Simulation summary

## ordered Hf$_{0.25}$Zr$_{0.75}$O$_2$ (Immm, no. 71), neutral O monovacancy (site 1 of 3), 24-atom host supercell, chemical potentials taken from the elemental phases
WC results
remark: doubtful: it includes the strain energy of another functional's geometry
energy of formation: 6.94 eV

## LaNb$_2$O$_8$Y (C2, no. 5), neutral native Y interstitial, 24-atom host supercell, chemical potentials taken from the elemental phases
SevenNet-0 (machine-learned potential) results
energy of formation: 2.08 eV

## InGa2AlO6 (Cm), neutral Ga vacancy (site 2 of 2), 30-atom cell, from the pure elements
MACE-MPA-0 (machine-learned potential) results
energy of formation: 9.02 eV

## S$_2$Se$_3$TeZn$_6$ (Pm, no. 6), neutral Zn monovacancy (site 1 of 6), 24-atom host supercell, chemical potentials taken from the elemental phases
GGA-PBEsol results
remark: doubtful
energy of formation: 2.48 eV

## Se$_2$W, neutral W-on-Se antisite in a sheet, 36-atom cell, Se-rich growth conditions
GGA-PBE results
energy of formation: 7.90 eV

## Co$_4$LaTb (F$\bar{4}$3m, no. 216), neutral La-on-Tb antisite, 24-atom host supercell, chemical potentials taken from the elemental phases
MACE-MPA-0 (machine-learned potential) results
energy of formation: 0.25 eV

## MgSn3O4 (I4mm), neutral Mg-on-Sn antisite (site 2 of 2), 32-atom cell, from the pure elements
MACE-MPA-0+D3(BJ) (machine-learned potential) results
energy of formation: -1.81 eV

## YSc2InN4 (C2/m), neutral Sc-on-Y antisite, 32-atom cell, from the pure elements
SevenNet-l3i5 (machine-learned potential) results
energy of formation: -0.38 eV

## Cd3SSe2 (Cm), neutral Cd vacancy (site 1 of 6), 36-atom cell, from the pure elements
vdW-DF results
remark: doubtful: it includes the strain energy of another functional's geometry
energy of formation: 2.79 eV

## ordered Hf$_{0.75}$Zr$_{0.25}$N (Pm$\bar{3}$m, no. 221), neutral N monovacancy (next to 6 Hf), 32-atom host supercell, chemical potentials taken from the elemental phases
GGA-PBEsol results
energy of formation: 3.59 eV

## CIn$_2$S (R3m, no. 160), neutral S-on-C antisite, 28-atom host supercell, chemical potentials taken from the elemental phases
GGA-PBEsol results
energy of formation: -2.60 eV

## Au$_4$Y$_3$ (R$\bar{3}$, no. 148), neutral Y monovacancy, 28-atom cell, Au-rich growth conditions
GGA-PBEsol results
energy of formation: 0.78 eV